Simulation summary

gallium zinc oxide (amorphous, 5 Ga per 1 Zn), O atom (bonded to 3 Ga and 1 Zn; 3.50 Å from the defect) at interstitial H (charge +1; as a hydroxyl; nearest metals Ga at 2.4 Å, Ga at 2.4 Å, Ga at 2.6 Å, Zn at 2.7 Å and Zn at 3.1 Å) by HSE06 on r²SCAN geometries (remark: such values missed their lab check; a learned potential made the glass) => ¹⁷O NMR quadrupolar coupling parameter C_Q 4.11 MHz
a-In–Ga–Zn–O with cation ratio In:Ga:Zn = 2:1:3, O atom (bonded to 3 In and 1 Zn; to 2 In and 2 Zn without the defect; 2.79 Å from the defect) at an O vacancy with one H 3.6 Å away (charge -1; as H on metal; the missing O was bonded to 1 In, 2 Ga and 1 Zn; the metals nearest to the vacant site are Ga at 1.3 Å, In at 1.7 Å, Zn at 2.7 Å, Ga at 3.1 Å and Zn at 3.3 Å) by HSE06 on r²SCAN geometries (remark: such values missed their lab check; a learned potential made the glass; metals trap two of the electrons, and in HSE06 such forms are almost never as stable as charge +1) => ¹⁷O NMR quadrupolar coupling parameter C_Q 2.74 MHz
a-In–Ga–Zn–O with cation ratio In:Ga:Zn = 1:3:2, O atom (bonded to 1 In, 1 Ga and 2 Zn; 2.79 Å from the defect) at an O vacancy holding one H (charge -1; as H on metal; the missing O was bonded to 2 Ga and 1 Zn; nearest metals Ga at 1.6 Å, Zn at 1.7 Å, Ga at 1.9 Å, Ga at 2.9 Å and Zn at 3.4 Å) by HSE06 on r²SCAN geometries (remark: such values missed their lab check; a learned potential made the glass; it may ionize in a larger cell; metals trap two of the electrons, and in HSE06 such forms are almost never as stable as charge +1; the sign means little, as η is near 1) => ¹⁷O NMR quadrupolar coupling parameter C_Q 2.21 MHz
a-In–Ga–Zn–O with cation ratio In:Ga:Zn = 1:2:1, O atom (bonded to 1 Ga and 2 Zn; 2.93 Å from the defect) at an O vacancy holding two H (charge +2; as one H on metal and a hydroxyl; the missing O was bonded to 1 In, 1 Ga and 1 Zn; nearest metals Zn at 1.9 Å, Ga at 2.1 Å, In at 2.9 Å, Ga at 3.3 Å and Ga at 3.3 Å) by r²SCAN (remark: such values missed their lab check; a learned potential made the glass) => ¹⁷O NMR quadrupolar coupling parameter C_Q 4.89 MHz, η (EFG) 0.14
gallium zinc oxide (amorphous, 2 Ga per 1 Zn), O atom (bonded to 3 Ga; 3.38 Å from the defect) at an O vacancy holding one H (charge +1; as H on metal; the missing O was bonded to 2 Ga and 1 Zn; nearest metals Ga at 1.7 Å, Zn at 1.8 Å, Ga at 3.0 Å, Zn at 3.3 Å and Ga at 3.5 Å) by LAK on r²SCAN geometries (remark: such values missed their lab check; a learned potential made the glass) => ¹⁷O NMR quadrupolar coupling parameter C_Q 5.64 MHz
indium zinc oxide (amorphous, 2 In per 1 Zn), O atom (neighbours In at 2.09 Å (which has 6 O), In at 2.14 Å (5 O), In at 2.22 Å (5 O); 2.62 Å from the defect) at interstitial H (charge -1; as H on metal; nearest metals Zn at 1.7 Å, In at 2.0 Å, Zn at 2.5 Å, In at 3.1 Å and In at 3.3 Å) by r²SCAN (remark: such values missed their lab check; a learned potential made the glass; usually not the lowest form at this charge; includes a lasting rearrangement of the glass) => ¹⁷O NMR quadrupolar coupling parameter C_Q 4.17 MHz, η (EFG) 0.24
gallium zinc oxide (amorphous, 1 Ga per 1 Zn), O atom (bonded to 2 Ga and 1 Zn; 2.36 Å from the defect) at an O vacancy holding two H (charge +2; as one H on metal and a hydroxyl; the missing O was bonded to 2 Ga and 1 Zn; nearest metals Ga at 1.7 Å, Ga at 1.9 Å, Zn at 2.3 Å, Zn at 2.7 Å and Ga at 3.4 Å) by LAK on r²SCAN geometries (remark: such values missed their lab check; a learned potential made the glass) => ¹⁷O NMR quadrupolar coupling parameter C_Q 4.27 MHz
a-In–Ga–Zn–O with cation ratio In:Ga:Zn = 2:3:1, O atom (bonded to 2 In, 1 Ga and 1 Zn at 1.89 to 2.32 Å), melt-quench model no. 7, without defects by LAK on r²SCAN geometries (remark: such values missed their lab check; a learned potential made the glass) => ¹⁷O NMR quadrupolar coupling parameter C_Q 3.19 MHz
indium gallium oxide (amorphous, 1 In per 5 Ga), O atom (bonded to 1 In and 2 Ga; 2.98 Å from the defect) at interstitial H (charge -1; as a hydroxyl; nearest metals Ga at 2.2 Å, Ga at 2.3 Å, In at 2.7 Å, Ga at 3.3 Å and Ga at 3.6 Å) by HSE06 on r²SCAN geometries (remark: such values missed their lab check; a learned potential made the glass; the structure isn't a minimum in HSE06; it may ionize in a larger cell; metals trap two of the electrons, and in HSE06 such forms are almost never as stable as charge +1) => ¹⁷O NMR quadrupolar coupling parameter C_Q 5.33 MHz
indium gallium oxide (amorphous, 1 In per 1 Ga), O atom (bonded to 1 In and 2 Ga; to 2 In and 2 Ga without the defect; 3.89 Å from the defect) at an O vacancy (charge +2; the missing O was bonded to 3 Ga; nearest metals Ga at 2.2 Å, Ga at 2.2 Å, Ga at 2.8 Å, Ga at 2.9 Å and Ga at 3.5 Å) by LAK on r²SCAN geometries (remark: such values missed their lab check; a learned potential made the glass) => ¹⁷O NMR quadrupolar coupling parameter C_Q 3.53 MHz
a-In–Ga–Zn–O with cation ratio In:Ga:Zn = 1:3:6, O atom (bonded to 1 In, 1 Ga and 2 Zn; 3.55 Å from the defect) at interstitial H (charge +1; as a hydroxyl; nearest metals Zn at 2.2 Å, Zn at 2.4 Å, Ga at 2.4 Å, In at 2.7 Å and Zn at 2.8 Å) by HSE06 on r²SCAN geometries (remark: such values missed their lab check; a learned potential made the glass; the sign means little, as η is near 1) => ¹⁷O NMR quadrupolar coupling parameter C_Q 4.49 MHz
gallium zinc oxide (amorphous, 1 Ga per 5 Zn), O atom (bonded to 4 Zn; 3.50 Å from the defect) at interstitial H (charge -1; as a hydroxyl; nearest metals Zn at 2.3 Å, Zn at 2.5 Å, Zn at 2.8 Å, Zn at 3.0 Å and Zn at 3.4 Å) by LAK on r²SCAN geometries (remark: such values missed their lab check; a learned potential made the glass; metals trap two of the electrons, and in HSE06 such forms are almost never as stable as charge +1; includes a lasting rearrangement of the glass) => ¹⁷O NMR quadrupolar coupling parameter C_Q 3.39 MHz
a-In–Ga–Zn–O with cation ratio In:Ga:Zn = 5:1:3, O atom (bonded to 2 In and 1 Zn; 3.99 Å from the defect) at interstitial H (charge -1; as a hydroxyl; nearest metals In at 2.5 Å, In at 2.6 Å, In at 2.6 Å, Ga at 2.7 Å and Zn at 3.0 Å) by HSE06 on r²SCAN geometries (remark: such values missed their lab check; a learned potential made the glass; it may ionize in a larger cell; metals trap two of the electrons, and in HSE06 such forms are almost never as stable as charge +1) => ¹⁷O NMR quadrupolar coupling parameter C_Q 3.29 MHz
amorphous In-Ga-Zn oxide (In:Ga:Zn = 1:4:1), O atom (bonded to 1 In and 2 Ga; 3.67 Å from the defect) at interstitial H (charge -1; as H on metal; nearest metals Ga at 1.8 Å, In at 1.9 Å, Ga at 2.8 Å, Ga at 3.0 Å and Zn at 3.2 Å) by r²SCAN (remark: such values missed their lab check; a learned potential made the glass; usually not the lowest form at this charge) => ¹⁷O NMR quadrupolar coupling parameter C_Q 5.43 MHz, η (EFG) 0.13
indium gallium oxide (amorphous, 2 In per 1 Ga), O atom (bonded to 4 In at 2.16 to 2.23 Å), melt-quench model no. 8, without defects by LAK on r²SCAN geometries (remark: such values missed their lab check; a learned potential made the glass) => ¹⁷O NMR quadrupolar coupling parameter C_Q -3.53 MHz
Ga2O3 in the amorphous state, O atom (bonded to 4 Ga; 3.33 Å from the defect) at interstitial H (charge -1; as H on metal; nearest metals Ga at 1.6 Å, Ga at 2.8 Å, Ga at 2.9 Å, Ga at 3.0 Å and Ga at 3.2 Å) by r²SCAN (remark: such values missed their lab check; a learned potential made the glass; usually not the lowest form at this charge) => ¹⁷O NMR quadrupolar coupling parameter C_Q 2.84 MHz, η (EFG) 0.77